Calculated properties

Zn3CdSSe2Te (space group No. 1), -0.8% strain applied along the [001] axis by DFT-PBEsol → energy relative to the unstrained cell 0.320 meV/atom, uniaxial stress, positive in tension -0.529 GPa
Ca2PF (space group No. 59), under biaxial strain of +1% in the (001) plane by r²SCAN+D3(BJ) → energy relative to the unstrained cell 1.470 meV/atom, mean in-plane stress, positive in tension 1.109 GPa
RbNaS (space group P4/nmm), +1% uniaxial strain along [001] by PBEsol+D3(BJ) → energy relative to the unstrained cell 0.198 meV/atom, uniaxial stress, positive in tension 0.296 GPa
LiSrP (space group No. 187), under biaxial strain of +2.4% in the (11-20) plane by CHGNet 0.3.0 (machine-learned potential) → energy relative to the unstrained cell 4.571 meV/atom, mean in-plane stress, positive in tension 1.252 GPa